Computed values

cubic rhodium (Rh) in Fm$\bar{3}$m, Nb$_{\mathrm{Rh}}$
functional: RPBE + defect scattering theory
Δρ$_{0}$/c in the dilute limit: 2.37 μΩ cm per at.%

on Ru(10$\bar{1}$5), the step SiHOC(CH$_{3}$)(CHC(CH$_{3}$)(O))(a) → acac(a) + SiH(a), acac: acetylacetonate
functional: harmonic transition-state theory on optB88-vdW//rev-vdW-DF2
remark: the same calculation in rev-vdW-DF2 missed its lab check on barriers; a bond is so stretched that an adsorbate may be little more than its pieces; the saddle has no imaginary mode on a rigid slab; a lower path, on which other bonds change too, may exist; the barrier may be far too high, as the path may not begin at the reactant's lowest pose; the saddle is mainly another motion than the bond's breaking
base-10 logarithm of the forward reaction rate constant in s⁻¹ at 200 °C: 0.6
base-10 logarithm of the forward reaction rate constant in s⁻¹ at 300 °C: 2.8
base-10 logarithm of the forward reaction rate constant in s⁻¹ at 400 °C: 4.3

zinc-blende ZnSe in F$\bar{4}$3m, Ga$_{\mathrm{Zn}}$
functional: r2SCAN
number of unpaired spins in charge state +1: 0.0
number of unpaired spins in charge state 0: 1

amorphous Ga-Zn oxide (Ga:Zn = 2:1), O vacancy (charge +1; the missing O was bonded to 2 Ga and 1 Zn; nearest metals Zn at 1.6 Å, Ga at 1.7 Å, Ga at 2.7 Å, Ga at 3.2 Å and Ga at 3.5 Å)
functional: HSE06
remark: not checked against measurements; a learned potential made the glass
excess energy over the mean of the next higher and next lower charge states (positive means never the ground state): 1.73 eV

monolayer SnSe2 on a polar monolayer of CuInP2Se6, √3×√3 on 1×1 cells, rotated by 30°, the polar layer strained to fit, as the polar layer's dipole switches from away from SnSe2 to toward it
functional: HSE06 on r2SCAN+rVV10 geometries
remark: not checked against measurements
change in valence band offset (SnSe$_{2}$ VBM minus polar-layer VBM): -0.325 eV
variation of the conduction band offset (CBO), taken as SnSe$_{2}$ minus the polar layer: -0.261 eV
relative electrostatic potential shift ΔV$_{avg}$ (SnSe$_{2}$ atomic-site average minus polar-layer atomic-site average): 0.334 V

wurtzite AlN doped with 33.3% La on the cation sites, stress-free, one quasi-random Al32La16N48 cell
functional: r2SCAN
remark: not checked against measurements
a lattice parameter: 3.386 Å
cell length c: 5.410 Å

InGaZnO$_{4}$ (amorphous, quench rate = 3 K/ps), O atom (neighbours Ga at 1.84 Å (which has 4 O), Ga at 1.91 Å (5 O), Zn at 2.09 Å (4 O), In at 2.65 Å (6 O); 2.54 Å from the defect) at interstitial H (charge -1; as H on metal; nearest metals Zn at 1.8 Å, Zn at 2.0 Å, Ga at 2.0 Å, Ga at 2.8 Å and Zn at 3.1 Å)
functional: LAK on r2SCAN geometries
remark: such values missed their lab check; a learned potential made the glass; usually not the lowest form at this charge
NQCC C_Q for ¹⁷O: -3.18 MHz
EFG tensor asymmetry: 0.74

SiCl$_{2}$OH(ads) → SiClOH(ads) + Cl(ads) on Si-terminated tetragonal MoSi$_{2}$(112)
functional: rev-vdW-DF2
remark: not checked against measurements
reaction energy relative to isolated adsorbed species, without coadsorbate interactions: -0.22 eV

bare TiN(100), C atom (bonded to 2 H and 2 C; one of 2 alike) of intact adsorbed BuNH2, coverage 0.86 per nm²
functional: r2SCAN on r2SCAN+rVV10 geometries
ground-state Bader charge of C: 0.10 e
initial-state C 1s CLS range over like atoms (max − min): 0.10 eV

alpha-quartz silica in P3$_{2}$21, Mg$_{\mathrm{Si}}$-H$_{\mathrm{i}}$ associate, charge 0, spin 1/2, about C1 symmetry, nucleus: O with 2 Si at 1.61 to 1.62 Å, 5.06 Å from the atom with the most spin
functional: DD-PBE0 on HSE06 geometries
isotropic ¹⁷O HFCC: -6.01 MHz
uniaxial hyperfine constant b of the oxygen-17 nucleus (A∥ = a + 2b): -4.49 MHz
C$_{Q}$(¹⁷O): -5.39 MHz
Voronoi spin population of the atom: 0.022 electrons

a free-standing (011) film of 7 cation layers cut from polar orthorhombic (Pca21) HfO2, polar axis c, bare
functional: r2SCAN+rVV10
remark: not checked against measurements; it may have no barrier to the lower form; only metastable; the k-mesh can miss a band edge
bulk-based EA of the positively polarized surface: 0.38 eV
electron affinity (EA) based on the bulk conduction band edge, on the face with negative polarisation charge: 2.45 eV

aqueous conversion of [Co(C3H2O4)2(H2O)2]²⁻ (octahedral, quartet, ligand bound by 4 carboxyl O) to [Co(C3H2O4)2(H2O)3]²⁻ (octahedral, quartet, ligand bound by 3 carboxyl O), balanced by liquid water; ligand, in any protonation state: malonate
functional: PBE0-D3(BJ)/SMD//B3LYP-D4 with no outer waters
remark: not checked against measurements
standard Gibbs energy change (ΔG°, 25 °C): 14.6 kJ mol⁻¹

vacancy of As in free-standing monolayer arsenene (buckled honeycomb)
functional: dielectric-dependent range-separated hybrid r2SCAN
remark: depends on the cell's size; such values missed their lab check
(+/0) thermodynamic transition level above the valence band edge: 0.51 eV
(+/0) thermodynamic transition level below the conduction band edge: 2.57 eV
vacuum-aligned ε(+1/0): -5.78 eV

aqueous complexation reaction [Cu(H$_{2}$O)$_{6}$]2+ + CH$_{4}$N$_{2}$S = [Cu(CH$_{4}$N$_{2}$S)(H$_{2}$O)$_{5}$]2+ + H$_{2}$O, ligand, in any protonation state: thiourea
functional: ωB97M-V/C-PCM//B3LYP-D4 with no outer waters
remark: the same calculation in ωB97M-V/SMD missed its lab check; a structure keeps a stray imaginary mode
log10 K$_{assoc}$ at T = 25 °C: 3.1

the reaction N2* → 2 N* on Mo(321)
functional: RPBE//rev-vdW-DF2
remark: not checked against measurements
reaction energy relative to isolated adsorbed species, without coadsorbate interactions: -1.61 eV

reaction Ir(EtCp)(chd)* → Ir(cyclo[C(CHCH3)CHCHCHCH])(chd)* + H* on Ir(111) precovered with 7.4 O per nm², 1.61 nm² cell, chd: 1,3-cyclohexadiene
functional: harmonic transition-state theory on r2SCAN+rVV10//rev-vdW-DF2
remark: the same calculation in rev-vdW-DF2 missed its lab check on clean surfaces' barriers; includes a transfer of charge that depends on the cell, and is probably overstated; an adsorbed state may be short-lived; the barrier may be too high, as the path starts above the reactants' lowest state; may be too fast, as any rise to the separated fragments isn't counted
base-10 logarithm of the forward reaction rate constant in s⁻¹ at 200 °C: 4.4
base-10 logarithm of the forward reaction rate constant in s⁻¹ at 300 °C: 5.7
base-10 logarithm of the forward reaction rate constant in s⁻¹ at 400 °C: 6.7

amorphous In-Zn oxide (In:Zn = 1:1), Zn atom (bonded to 4 O; 3.98 Å from the defect) at an O vacancy (charge 0; the missing O was bonded to 4 In; nearest metals In at 1.7 Å, In at 2.2 Å, In at 2.3 Å, In at 2.6 Å and Zn at 3.1 Å)
functional: HSE06 on r2SCAN geometries
remark: such values missed their lab check; a learned potential made the glass; includes a lasting rearrangement of the glass
⁶⁷Zn NQCC (C_Q): 19.1 MHz

amorphous SiOₓ with x = 1.5 (modelled as Si44O66), reaction Si-Si + NH3 → Si-NH2 + H-Si of one molecule with one Si-Si bond, at one 2.29 Å bond picked as typical, with the attacked Si bonded to 2 O and 2 Si, and the leaving Si to 1 O and 3 Si at angles of 101°, 104° and 110° to the bond
functional: r2SCAN on r2SCAN+rVV10 geometries
remark: the same calculation in r2SCAN+rVV10 missed its lab check on reaction energies; the glass is a bond-switching model
energy of reaction from the separated gas molecule and glass, negative when energetically favored: 0.88 eV

elementary step SiH$_{3}$N(CH$_{3}$)$_{2}$* → N(CH$_{3}$)$_{2}$* + SiH$_{3}$* over silicon-terminated ZrSi$_{2}$(021) indexed with c < a < b
functional: r2SCAN+rVV10//rev-vdW-DF2
remark: not checked against measurements
reaction energy relative to isolated adsorbed species, without coadsorbate interactions: -1.25 eV

intermediate in the aqueous cleavage of the Si-O bond of Si(CH2Cl)(OH)2-OSiH3 (a cluster model of a low-k film or a silane's monolayer) by acid hydrolysis with H3O⁺, 3 further explicit waters, etchant at 1 mol/L, associative path; at this point: adduct
functional: ωB97M-V/SMD//B3LYP-D4
WBI of the Si–O bond to the leaving group: 0.41
IAO-derived charge of the silicon center: 1.79 e
leaving-oxygen IAO charge: -0.84 e

the aqueous cleavage of the Si-O bond of SiH3-OH by HF2⁻, 3 further explicit waters, etchant at 1 mol/L, associative path
functional: PBE0-D3(BJ)/SMD//B3LYP-D4
remark: this method missed its lab check
free energy of the pre-reaction complex with respect to the isolated reactants at 25 °C: 15.8 kJ mol⁻¹
ΔG‡(TS1) relative to separated reactants (Si–F formation + 2 H transfers, 25 °C): 57.2 kJ mol⁻¹
Gibbs free energy of the first intermediate (adduct) relative to the separated reactants at 25 °C: 27.7 kJ mol⁻¹
relative Gibbs energy of TS2 (2 H transfers, 25 °C, separated reactants = 0): 33.2 kJ mol⁻¹
Gibbs free energy of the second intermediate (adduct) relative to the separated reactants at 25 °C: 15.4 kJ mol⁻¹
relative Gibbs energy of the post-reaction complex (25 °C, separated reactants as zero): -4.4 kJ mol⁻¹

2×1-reconstructed (100) face of silicon with one hydrogen atom chemisorbed on every dimer atom, band of the bend of CH bonded to two C and Hf (mixed with the rock of CH3 bonded to N; the 3rd highest in wavenumber of 6 such; 2 modes per cell) at the reacting site after the step Si-H* + HfCp(NMe2)3 → Si-Hf(C5H5)(NMe2)2* + HNMe2, 1.2 nm² cell
functional: rev-vdW-DF2
remark: not checked against measurements; the product may have lower forms
surface-normal component of the infrared intensity per cell: 0.9 km/mol

gas-phase reaction CHCCHCHCCH → CHCCHCCCH + H
functional: r2SCAN+rVV10//PBE0-D3(BJ)
enthalpy of reaction at 298 K: 392.2 kJ mol⁻¹

AlN(10-10), with one OH on each top Al and one H on each top N, after adsorbing 6.5 HF per nm², removal of one surface atom as AlF3(g), 0.93 nm² cell
functional: r2SCAN+rVV10
remark: not checked against measurements; a rebuilt layer, which a real surface needn't reach; an upper bound; the starting surface has a lower form
removal energy at the easiest site found, with any ligands taken from the surface: 4.01 eV